DFT results

Crystal	Space group	Functional	Result
monoclinic AgMnSe2	No. 6	r2SCAN shifted to the HSE06 gap	real part of the refractive index at 589 nm with the electric field 41° off the a axis 3.69; refractive index along the b axis at 589 nm 4.14; n at 589 nm along the indicatrix axis 30° from the crystallographic c axis 3.57
monoclinic VSbO4	No. 14	r2SCAN shifted to the HSE06 gap	real part of the refractive index at 589 nm with the electric field 9° off the a axis 2.19; refractive index along the b axis at 589 nm 2.26; refractive index at 589 nm approximately along c* 2.41
tetragonal PdPtAuSn	No. 119	DFT-r2SCAN	real part of the dielectric function at 633 nm -0.75; optical dielectric constant (imaginary part, 633 nm) 13
Sr2La3NpN6	C2/m	DFT-r2SCAN	size of the spin moment per neptunium atom with spin-orbit interaction included 1.78 μB
orthorhombic Nb3AlN	No. 63	DFT-r2SCAN	mean imaginary part of the interband dielectric function from 800 to 2500 nm 36
triclinic GaTeSe2	No. 1	r2SCAN+rVV10 shifted to the HSE06 gap	refractive index at 589 nm in a direction 43° from the b axis 3.33; refractive index at 589 nm in a direction 48° from the b axis 3.64; n at 589 nm along the indicatrix axis 24° from the crystallographic c axis 4.12
orthorhombic LaRu2CP	No. 63	DFT-r2SCAN	density of states at the Fermi energy 0.33 per eV per atom
tetragonal K2InPuF8	No. 119	DFT-r2SCAN	valence-band separation Ev1 − Ev2 within the VBM spin channel 0.21 eV
monoclinic Ba4GeSI2	No. 10	r2SCAN+rVV10	DOS at EF with SOC 0.06 per eV per atom
CaLaGaO4	Pnma	r2SCAN shifted to the HSE06 gap	long-wavelength limit of the optical refractive index n∞ 1.82; optical dielectric constant 3.30; 589 nm refractive index 1.85; Δn (long-wavelength limit) 0.007; birefringence value (Δn) at λ = 589 nm 0.009; Abbe number 43
Ba6Sr3Zn	P21/m	DFT-r2SCAN	maximum sphere-projected spin moment 0.14 μB
hexagonal K2RuO3	No. 176	r2SCAN shifted to the HSE06 gap	direct absorption onset at α = 1 μm⁻¹ 3.40 eV; calculated onset energy in excess of the band gap Eg 0.01 eV; direct absorption onset at α = 10 μm⁻¹ 4.98 eV; coefficient of direct absorption for 589 nm light 0.00 per μm; ideal PCE at 0.5 μm absorber thickness (direct transitions only) 0.6 %
Rb3Sc2TiSe6	C2/m	r2SCAN+rVV10	Vzz(Sc) 0.32 ×10²¹ V/m²; (Vxx − Vyy)/Vzz at the Sc site 0.22; absolute value of the nuclear quadrupole coupling constant of scandium 1.71 MHz; highest nuclear quadrupole resonance frequency of scandium 0.365 MHz; Vzz(Ti) 7.03 ×10²¹ V/m²; (Vxx − Vyy)/Vzz at the Ti site 0.43
La6PtTe5	C2/m	DFT-HSE06	calculated bandgap 0.00 eV
orthorhombic V3Rh2Ir	No. 65	DFT-r2SCAN	V 3d orbital occupancy per atom 3.8; band center ε_3d − EF of occupied V states -2.08 eV; Rh 4d orbital occupancy per atom 8.3; band center ε_4d − EF of occupied Rh states -3.19 eV; Ir 5d orbital occupancy per atom 7.9; band center ε_5d − EF of occupied Ir states -3.61 eV
Hg2MoF5	C2/m	r2SCAN+U	free-carrier plasma frequency 1.36 eV; r.m.s. Fermi speed 2.52 ×10⁵ m/s; resistivity–mean free path product (ρλ) 96.1 ×10⁻¹⁶ Ω m²; ħω_p,min 0.31 eV; maximum plasma energy ħω_p 2.05 eV; resistivity–mean free path product along the best axis 59.3 ×10⁻¹⁶ Ω m²
orthorhombic CuCrHfSe4	No. 74	DFT-r2SCAN	elastic stiffness C44 39.8 GPa; elastic stiffness C55 35.0 GPa; elastic stiffness C66 25.5 GPa
tetragonal Sr2Zn4SnGe3	No. 115	DFT-r2SCAN	Vzz(Sr) 2.41 ×10²¹ V/m²; (Vxx − Vyy)/Vzz at the Sr site 0.12; absolute value of the nuclear quadrupole coupling constant of strontium 17.8 MHz; highest nuclear quadrupole resonance frequency of strontium 2.96 MHz; Vzz(Sn) -18.0 ×10²¹ V/m²; (Vxx − Vyy)/Vzz at the Sn site 0.00
cubic LaMg2Zn	No. 216	DFT-r2SCAN	dNN(La–Mg) 3.14 Å; dNN(La–Zn) 3.14 Å; NN Mg–Mg separation 3.14 Å
tetragonal Sr2ZrO2S2	No. 139	r2SCAN+SOC	conduction-band spin-splitting constant α 0.00 eV Å
hexagonal Hf2Co3Si	No. 194	DFT-r2SCAN	DOS at EF with SOC 0.72 per eV per atom; binding energy per atom relative to free atoms (SOC included) 5.63 eV/atom
tetragonal KAgF4	No. 140	DFT-r2SCAN	K 3p orbital occupancy per atom 6.0; occupied K 3p band center relative to the valence band maximum -9.25 eV; Ag 4d orbital occupancy per atom 8.9; occupied Ag 4d band center relative to the valence band maximum -2.84 eV; F 2p orbital occupancy per atom 5.6; occupied F 2p band center relative to the valence band maximum -1.79 eV
ZrNi2Al5	I4/mmm	DFT-r2SCAN	avg. Bader vol. (Zr) 16.4 Å^3; avg. Bader vol. (Ni) 20.2 Å^3; avg. Bader vol. (Al) 11.8 Å^3
cubic MnCoRhGe	No. 216	DFT-r2SCAN	imaginary dielectric function ε2 (interband only) at 0.5 eV 22; imaginary dielectric function ε2 (interband only) at 0.75 eV 6.4; imaginary dielectric function ε2 (interband only) at 1 eV 5.4; imaginary dielectric function ε2 (interband only) at 1.25 eV 8.0; imaginary dielectric function ε2 (interband only) at 1.5 eV 11; imaginary dielectric function ε2 (interband only) at 2 eV 13